At the PET-OMat-S (machine-learned potential) level, C15 TiCr2 (+1.12% shear strain between [001] and [110]) shows an energy relative to the unstrained cell of 0.338 meV/atom and a shear stress of 0.742 GPa. At the SCAN+rVV10 level, cuprite cuprous oxide (+3% biaxial strain in the (111) plane, other dimensions held) shows an energy relative to the unstrained cell of 17.08 meV/atom and a mean in-plane stress, positive in tension of 7.366 GPa. At the r2SCAN meta-GGA level, Cu3Sc3SiSe8 [P-4] (-2.4% biaxial strain in the (001) plane) shows an energy relative to the unstrained cell of 2.794 meV/atom and a mean in-plane stress, positive in tension of -0.776 GPa. At the DFT (PBEsol) level, BeO2 [Pa-3] (+1% biaxial strain in the (001) plane) shows an energy relative to the unstrained cell of 1.506 meV/atom and a mean in-plane stress, positive in tension of 3.634 GPa. According to r2SCAN meta-GGA, CdZn6S7 [R3m, rhombohedral] (+5.4% shear strain between [11-20] and [0001]) has an energy relative to the unstrained cell of 4.886 meV/atom and a shear stress of 1.425 GPa. At the SevenNet-0 (machine-learned potential) level, zinc-blende AlP [F-43m] (-1% biaxial strain in the (110) plane) shows an energy relative to the unstrained cell of 1.727 meV/atom and a mean in-plane stress, positive in tension of -1.320 GPa. According to r2SCAN+rVV10, HfZrS4 [P2/m] (-2% uniaxial strain along [010]) has an energy relative to the unstrained cell of 4.127 meV/atom and a uniaxial stress, positive in tension of -2.933 GPa. At the DFT (PBEsol) level, Sr2SnO2SeS [Cm] (+1% biaxial strain in the (100) plane, other dimensions held) shows an energy relative to the unstrained cell of 1.728 meV/atom and a mean in-plane stress, positive in tension of 1.323 GPa. At the DFT (PBEsol) level, Hf2GeN4 [I-42d, tetragonal] (+2.4% uniaxial strain along [001], other dimensions held) shows an energy relative to the unstrained cell of 6.137 meV/atom and a uniaxial stress, positive in tension of 6.252 GPa. At the OFR2 level, Ag2Al2SSe3 [C2, monoclinic] (+1.2% uniaxial strain along [100]) shows an energy relative to the unstrained cell of 0.419 meV/atom and a uniaxial stress, positive in tension of 0.516 GPa. At the HSE12 level, zinc silicon arsenide [R3m, rhombohedral] (+2% biaxial strain in the (11-20) plane, other dimensions held) shows an energy relative to the unstrained cell of 8.440 meV/atom and a mean in-plane stress, positive in tension of 2.938 GPa. According to vdW-DF3-opt1, ordered Mg0.5Hg0.5Te [P-4m2, tetragonal] (-0.5% biaxial strain in the (001) plane) has an energy relative to the unstrained cell of 0.189 meV/atom and a mean in-plane stress, positive in tension of -0.179 GPa. According to PET-OMAD-S+D3(BJ) (machine-learned potential), ordered Ga0.2Al0.8P [I-4, tetragonal] (-1.6% biaxial strain in the (001) plane) has an energy relative to the unstrained cell of 3.957 meV/atom and a mean in-plane stress, positive in tension of -2.009 GPa. According to WC, ordered Sc0.5Ga0.5N [R-3m, rhombohedral] (+2% uniaxial strain along [0001]) has an energy relative to the unstrained cell of 5.135 meV/atom and a uniaxial stress, positive in tension of 7.885 GPa. At the r2SCAN meta-GGA level, ordered Mg0.5Zn0.5O [R-3m, rhombohedral] (+5.4% shear strain between [0001] and [11-20]) shows an energy relative to the unstrained cell of 6.588 meV/atom and a shear stress of 4.130 GPa. According to r2SCAN meta-GGA, GaAlAsSb [R3m] (-1% biaxial strain in the (0001) plane) has an energy relative to the unstrained cell of 2.328 meV/atom and a mean in-plane stress, positive in tension of -1.366 GPa. At the PET-OMat-S (machine-learned potential) level, In2AlBN4 [I-4, tetragonal] (+2% uniaxial strain along [110]) shows an energy relative to the unstrained cell of 3.587 meV/atom and a uniaxial stress, positive in tension of 4.841 GPa. At the PET-OMat-S (machine-learned potential) level, IGZO [R3m, rhombohedral] (-1.5% uniaxial strain along [11-20]) shows an energy relative to the unstrained cell of 1.336 meV/atom and a uniaxial stress, positive in tension of -2.340 GPa. At the r2SCAN meta-GGA level, KTlI2 [R3m, rhombohedral] (+4.5% uniaxial strain along [11-20], other dimensions held) shows an energy relative to the unstrained cell of 4.796 meV/atom and a uniaxial stress, positive in tension of 0.742 GPa. At the DFT (PBEsol) level, CdAlSbSe [R3m, rhombohedral] (-3% biaxial strain in the (0001) plane) shows an energy relative to the unstrained cell of 16.76 meV/atom and a mean in-plane stress, positive in tension of -3.234 GPa. At the DFT (PBEsol) level, ordered Si0.5Ge0.5 [Pmma, orthorhombic] (+4.5% biaxial strain in the (010) plane, other dimensions held) shows an energy relative to the unstrained cell of 48.56 meV/atom and a mean in-plane stress, positive in tension of 7.381 GPa. According to r2SCAN meta-GGA, CdHgSTe [R3m] (-3.6% biaxial strain in the (10-10) plane) has an energy relative to the unstrained cell of 15.92 meV/atom and a mean in-plane stress, positive in tension of -2.358 GPa. According to r2SCAN+D3(BJ)-ATM, HgZnCdSe3 [Cc] (+2% uniaxial strain along [010], other dimensions held) has an energy relative to the unstrained cell of 2.859 meV/atom and a uniaxial stress, positive in tension of 1.712 GPa. At the rVV10 level, Ge3S5Se [Cm] (+2% biaxial strain in the (001) plane) shows an energy relative to the unstrained cell of 3.563 meV/atom and a mean in-plane stress, positive in tension of 1.289 GPa.